First-principles data

formula  space group  system  method  enthalpy of formation [eV per atom]
CeNiC2  Amm2, #38  -  DFT-PBE  -0.23
YbLu2F8  Cm  -  DFT-HSE06  -4.12
Rb3Mo2Cl9  R3m, #160  -  DFT-r2SCAN  -1.73
ScTi3S6  R-3, #148  -  DFT-r2SCAN  -1.74
HfBe  Pm-3m, #221  -  DFT-PBE  -0.08
Cs3IO5  Cmcm  -  DFT-r2SCAN  -1.25
SrMn2SiP  P4/mmm, #123  -  DFT-PBE  -0.54
CsAu3Se2  P-3m1, #164  -  HSEsol  -0.49
Ba3Gd2Sc2O9  R32, #155  -  DFT-r2SCAN  -3.46
La2PtSe4  I-42d, #122  -  DFT-PBEsol  -1.26
TmIrPtB  P3212, #153  -  DFT-PBE  -0.89
Rb2MgSnSe4  I-42m  -  r²SCAN+rVV10  -1.18
Co2(PO4)F  P-1, #2  -  r²SCAN+U  -2.06
CsAg3O2  P-3m1, #164  -  r²SCAN+rVV10  -0.45
Na4Hg3Sn  R-3m, #166  -  DFT-r2SCAN  -0.26
La2BeO4  P21/m, #11  -  DFT-r2SCAN  -3.42
LuBO3 (lutetium borate)  P21, #4  -  r²SCANh  -3.25
Y3Mg2N4Cl  P3m1, #156  -  DFT-r2SCAN  -1.71
PbAuF8  P1  no spin  DFT-r2SCAN  -1.51
BeTiF4  I41/a, #88  -  r²SCAN+U  -3.36
NaLuSiO4  Pnma  -  DFT-HSE06  -3.06
LiVMoCl6  P312  -  r²SCAN+U  -1.50
PbPoS3  Pnma, #62  -  r²SCAN+rVV10  -0.32
CsAs2F7  C2/m, #12  -  DFT-r2SCAN  -2.45